DFT results

1. Hf3As2S3 (No. 189): GGA-PBE (remark: without LO-TO splitting) highest-frequency Γ mode without LO–TO splitting 376 1/cm
2. TiNbSi2 (No. 65): GGA-PBEsol (remark: without LO-TO splitting) highest-frequency Γ mode without LO–TO splitting 382 1/cm
3. Ba2MnO3 (No. 15): rigid-ion Morse (force field) (remark: not the ground state; without LO-TO splitting) highest-frequency Γ mode without LO–TO splitting 629 1/cm
4. InGaNAs (P3m1): PET-OMat-S (machine-learned potential) (remark: without LO-TO splitting) highest-frequency Γ mode without LO–TO splitting 507 1/cm
5. Mn2CoNi (P4/mmm): MACE-MPA-0 (machine-learned potential) (remark: without LO-TO splitting) highest-frequency Γ mode without LO–TO splitting 264 1/cm
6. HfCo2Si (No. 123): GGA-PBEsol (remark: without LO-TO splitting) highest-frequency Γ mode without LO–TO splitting 356 1/cm
7. BiSbSeTe2 (No. 160): PBE+D3(BJ) (remark: without LO-TO splitting) highest-frequency Γ mode without LO–TO splitting 170 1/cm
8. SrZrO2 (No. 160): GGA-PBEsol (remark: without LO-TO splitting) highest-frequency Γ mode without LO–TO splitting 531 1/cm
9. CoPdGeSi (P4mm): GGA-PBE (remark: without LO-TO splitting) highest-frequency Γ mode without LO–TO splitting 338 1/cm
10. Mo3SeS5 (Cm): MACE-MPA-0+D3(BJ) (machine-learned potential) (remark: without LO-TO splitting) highest-frequency Γ mode without LO–TO splitting 470 1/cm
11. Hf2CO (No. 166): GGA-PBEsol (remark: without LO-TO splitting) highest-frequency Γ mode without LO–TO splitting 675 1/cm
12. ScZnAlO4 (No. 160): r2SCAN meta-GGA (remark: without LO-TO splitting) highest-frequency Γ mode without LO–TO splitting 711 1/cm
13. graphite (carbon) (No. 194), 2D sheet, 3L: DFT-LDA (remark: without LO-TO splitting) highest-frequency Γ mode without LO–TO splitting 1611 1/cm
14. In4AlSb5 (No. 8): SevenNet-l3i5 (machine-learned potential) (remark: without LO-TO splitting) highest-frequency Γ mode without LO–TO splitting 259 1/cm
15. AgCu2Al3 (No. 10): GGA-PBEsol (remark: without LO-TO splitting) highest-frequency Γ mode without LO–TO splitting 327 1/cm
16. Li2AgSb (No. 63): GGA-PBE (remark: without LO-TO splitting) highest-frequency Γ mode without LO–TO splitting 355 1/cm